DFT results

Task: estimate the PBEsol + Boltzmann transport with a constant mean free path result for beta1-Ni3Si (r²SCAN geometry) (remark: the same calculation in r2SCAN missed its lab check; the mean Hall coefficient's sign depends on the scattering that is assumed).
Answer: ordinary RH at 295 K (low-field limit, negative if electron-like) 1.36 ×10⁻¹⁰ m³/C

Task: estimate the PBEsol + Boltzmann transport with a constant relaxation time result for D022 Ni3V (I4/mmm) (r²SCAN geometry) (remark: the same calculation in r2SCAN missed its lab check on Hall coefficients for a constant mean free path; a component's sign depends on the scattering that is assumed).
Answer: low-field ordinary Hall constant at 295 K for a field applied along the a direction (positive if hole-like) 1.36 ×10⁻¹⁰ m³/C, ordinary weak-field Hall coefficient at 295 K with the field along the c axis (negative for electron-like carriers) 4.28 ×10⁻¹⁰ m³/C and ordinary Hall coefficient R0 in the weak-field limit at 295 K, averaged over directions (negative for electron-like carriers) 2.33 ×10⁻¹⁰ m³/C